Simulation summary

silver aluminum disulfide (AgAlS₂) (Pna2₁), (010)-oriented surface, slab thickness = 15.7 Å
functional: mBEEF
electron affinity: 3.7 eV

MgSiPAs (Cc), (010)-oriented surface, slab thickness = 4.1 Å
functional: GGA-PBEsol
electron affinity: 4.3 eV

KBiSeTe (R3m), (112̄0)-oriented surface, slab thickness = 8.7 Å
functional: GGA-PBEsol
electron affinity: 3.1 eV

caesium hexafluoroplatinate(IV) (Cs₂PtF₆) (Fm3̄m), (110)-oriented surface, slab thickness = 6.3 Å
functional: PBE0@PBE
electron affinity: 2.7 eV

MgCdSeTe (R3m), (112̄0)-oriented surface, slab thickness = 8.8 Å
functional: r²SCAN
electron affinity: 3.5 eV

BaAlSiF (P4/nmm), (100)-oriented surface, slab thickness = 12.6 Å
functional: r²SCAN
electron affinity: 3.2 eV

CuAl₂Se₃I (Cm), (010)-oriented surface, slab thickness = 3.9 Å
functional: GGA-PBEsol
electron affinity: 3.7 eV

BiInTe₃ (P2₁/m), 2D sheet, thickness of 2 layers
functional: HSE06+D3
electron affinity: 4.5 eV

CsK2Br3 (Immm), (010) surface, 6.9 Å film
functional: PBEsol+D3(BJ)
electron affinity: 1.5 eV

Ta2VO6 (C2/m), (010) surface, 3.7 Å film
functional: HSE
electron affinity: 3.2 eV

Cu₂MoCl₆ (R3̄), 2D sheet, 1 layer thick
functional: HSE06+D3(BJ)
remark: doubtful
electron affinity: 6.1 eV

Mg2Cd2HgS5 (Cm), (010) surface, 8.2 Å film
functional: r²SCAN
electron affinity: 4.0 eV

MgTi₃O₆ (R3̄), (112̄0)-oriented surface, slab thickness = 5.2 Å
functional: r2SCAN+rVV10
electron affinity: 3.8 eV

CdZnS₂ (P4̄m2), (100)-oriented surface, slab thickness = 9.8 Å
functional: HSE
electron affinity: 3.7 eV

zinc telluride (ZnTe) (P4₂/mnm), (100)-oriented surface, slab thickness = 18.5 Å
functional: HSE
electron affinity: 3.4 eV
experiment: ZnTe (F-43m): electron affinity = 3.5 eV (300 K)

In₅NP₄ (R3m), (112̄0)-oriented surface, slab thickness = 6.1 Å
functional: GGA-PBEsol
electron affinity: 4.4 eV

In₄PAs₃ (Cm), (010)-oriented surface, slab thickness = 8.5 Å
functional: HSE
electron affinity: 3.8 eV

indium orthotantalate (InTaO₄) (Cmmm), (100)-oriented surface, slab thickness = 13.5 Å
functional: r2SCAN+D3(BJ)-ATM
electron affinity: 6.1 eV

RaSrCdSb2 (Cmc21), (010) surface, 9.4 Å film
functional: HISS
electron affinity: 1.7 eV

Rb₃OI (P6₃/mmc), (112̄0)-oriented surface, slab thickness = 15.4 Å
functional: r²SCAN
electron affinity: 0.8 eV

TeSe₂, neutral vacancy on the Se sublattice in a sheet, 36-atom host supercell
functional: HSE12
remark: doubtful: the cells may differ in a second way, such as a distortion that only some of them made, so their differences needn't come from the stated change
electron affinity: 4.4 eV

magnesium telluride (MgTe) (Pmmn), (010)-oriented surface, slab thickness = 14.0 Å
functional: GGA-PBEsol
electron affinity: 3.4 eV

Ba2PdPH (P21/m), (010) surface, 8.8 Å film
functional: r²SCAN
electron affinity: 1.4 eV

KNaCu₂Te₂ (P3̄m1), (112̄0)-oriented surface, slab thickness = 8.8 Å
functional: GGA-PBEsol
electron affinity: 2.7 eV